First-principles data

We ran DFT-HSE06 on the complex formed by a substitutional P dopant and a substitutional As dopant in diamond-cubic Ge in Fd-3m (at the measured lattice, charge 0, C3v symmetry, local vibrational mode: the only one, 2-fold degenerate) and found that its harmonic wavenumber for a supercell of 64 lattice sites with single-k-point sampling is 401 cm-1. We ran r2SCAN+rVV10 on the band of the Ga-O stretch of O bonded to Ga and Si (mixed with the antisymmetric Si-Cl stretch of Cl bonded to Si; Si-Cl stretch of Cl bonded to Si; one mode per cell) at the reacting site after the step O-H* + Si2Cl6 → O-Si(SiCl3)Cl2* + HCl (SiCl3 = trichlorosilyl) on amorphous InGaZnO4 surface with 6.9 OH groups per nm² (cell covering 1.2 square nanometres) (remark: such values missed their lab check in r2SCAN+rVV10; one small patch, and a learned potential made the glass; the product may have lower forms) and found that its harmonic frequency is 577 cm-1 and its harmonic frequency ω of the deuterated analog (D for H) is 575 cm-1. We ran DFT-PBEsol on the band of the antisymmetric Hf-O stretch of OH bonded to two Hf (mixed with the bend of OH bonded to two Hf; symmetric Hf-O stretch of OH bonded to two Hf; 2 modes per cell) at the reacting site after the step O-H* + O-HfCl3* → (O)2HfCl2* + HCl (earlier: HfCl4 binds at O-H and loses Cl as HCl) on amorphous HfO2 surface with 6.7 OH groups per nm² (cell covering 1.2 square nanometres) (remark: such values missed their lab check in r2SCAN+rVV10; one small patch, and a learned potential made the glass; the product may have lower forms; less sure, as it couples to atoms that were held) and found that its harmonic band position averaged over modes with intensities as weights is 516 cm-1. When the band of the bend of OH bonded to Si (mixed with the motion of the slab's own bonds; the 3rd highest in wavenumber of 3 such; one mode per cell) at the reacting site before the step O-H* + Si(nPr)(OMe)3 → O-Si(nPr)(OMe)2* + MeOH on amorphous SiO2 surface with 4.1 OH groups per nm² (cell covering 1.5 square nanometres) is calculated with r2SCAN+rVV10 (remark: such values missed their lab check in r2SCAN+rVV10; one small patch, and a learned potential made the glass; less sure, as it couples to atoms that were held), the harmonic frequency is 830 cm-1. When the band of the symmetric N-H stretch of NH2 bonded to Hf (the lower in wavenumber of 2 such; one mode per cell) at the reacting site after the step N-H* + N-Hf(NH2)3* → (N)2Hf(NH2)2* + NH3 (earlier: HfCl4 binds at N-H and loses Cl as HCl, then NH3 replaces the grafted group's Cl with NH2, releasing HCl (three times)) on β-Si3N4(0001) with NH2 and NH coverages of 6.0 and 6.0 nm⁻² (cell covering 1.5 square nanometres) is calculated with DFT-PBEsol (remark: such values missed their lab check in r2SCAN+rVV10; the product may have lower forms), the harmonic frequency is 3378 cm-1. We ran r2SCAN+rVV10 on the band of the bend of SiH bonded to Ge and two Si (2 modes per cell) beside the reacting site before the step Si2H6(g) → Si2H5* + H* (at two bonded surface atoms (bare Si and bare Ge)) on otherwise H-covered Si(110) (1.3 nm² cell) and found that its harmonic band position averaged over modes with intensities as weights is 622 cm-1 and its harmonic frequency ω of the deuterated analog (D for H) is 460 cm-1.